Simulation summary

Task: estimate the PBE+D3 result for the (001) surface of α-cristobalite SiO2 (space group P41212) (7.0 Å film).
Answer: ionization energy 8.06 eV
As measured, SiO2 (amorphous) has an ionisation energy of 9.4 eV.

Task: estimate the DFT (PBEsol) result for hexagonal K3P (potassium phosphide) (space group No. 194).
Answer: theoretical smallest direct gap 0.637 eV